Formula & System & Functional & Remark & Quadrupole coupling C_Q of ¹⁷O [MHz] \\
\hline
low-density amorphous InGaZnO$_4$ (5.24 g/cm³) & O atom (bonded to 1 In, 1 Ga and 1 Zn; 2.96 Å from the defect) at an O vacancy holding one H (charge -1; as H on metal; the missing O was bonded to 2 Ga and 1 Zn; nearest metals Zn at 1.5 Å, Ga at 1.7 Å, Ga at 2.1 Å, In at 3.3 Å and In at 3.8 Å) & HSE06 on r2SCAN geometries & such values missed their lab check; a learned potential made the glass; metals trap two of the electrons, and in HSE06 such forms are almost never as stable as charge +1 & 5.43 \\